First-principles data

According to optB86b-vdW on r2SCAN geometries, Ag in an interstitial position (Ag_i) in TiAlN2 (space group I41/amd, #141) (ordered alloy) (remark: not checked against measurements) has an Ag defect formation energy (reference: elemental bulk Ag) of 11.50 eV. According to r2SCAN meta-GGA, Mo interstitial in a-Ga2O3 (charge +3, Fermi level at the gap centre, ⟨lowest-energy site⟩ averaged over the simulation cells) (remark: not checked against measurements; a learned potential made the glass) has a solution energy with respect to elemental bulk Mo of -2.06 eV and a solution energy referenced to the isolated Mo atom of -7.68 eV. At the PBEsol on r2SCAN geometries level, Ti interstitial in a-Ru80P20 (initially placed in the largest voids and relaxed, averaged over sites) (remark: not checked against measurements; a learned potential made the glass) shows a solution energy with respect to elemental bulk Ti of -1.09 eV. At the r2SCAN+rVV10 on r2SCAN geometries level, Cu interstitial in a-La2O3 (charge +2, Fermi level at the gap centre, ⟨lowest-energy site⟩ averaged over the simulation cells) (remark: not checked against measurements; a learned potential made the glass; the glass settled further in some cells) shows a solution energy with respect to elemental bulk Cu of 1.38 eV and a solution energy referenced to the isolated Cu atom of -2.75 eV. According to DD-PBE0 on r2SCAN geometries, interstitial Al in low-density vitreous SiO2 (charge +1, Fermi level at the gap centre, ⟨lowest-energy site⟩ averaged over the simulation cells) (remark: not checked against measurements; the glass is a bond-switching model) has a solution energy referenced to the isolated Al atom of -2.95 eV. According to PBEsol on r2SCAN geometries, an extra Ca atom in organosilicate glass (SiCOH), CH2 bridge fraction 25% (charge +1, Fermi level at the gap centre, ⟨lowest-energy site⟩ averaged over the simulation cells) (remark: not checked against measurements; the glass is a bond-switching model) has a solution energy with respect to elemental bulk Ca of 0.10 eV and a solution energy referenced to the isolated Ca atom of -2.01 eV. According to r2SCAN meta-GGA, a Ru-for-Si substitution (Ru_Si) in TaSi2 (space group P6222, #180) (remark: not checked against measurements) has a solution energy of Ru relative to bulk Ru and bulk Si of 1.50 eV. At the r2SCAN+rVV10 level, one CO2 molecule in H-free a-SiO_xC_y with 9 at.% C (cell composition Si42C10O64) (guest in the most stable position of one cell, its centre 2.97 Å from the nearest atom of the empty glass, nearest guest–host pair O–O at 2.96 Å) (remark: not checked against measurements; the glass is a bond-switching model; for the intact gas, which may also react with the glass) shows a gas insertion energy E_ins (w.r.t. the free gas, negative for binding) of -0.45 eV and a ΔZPE of dissolution of 0.02 eV.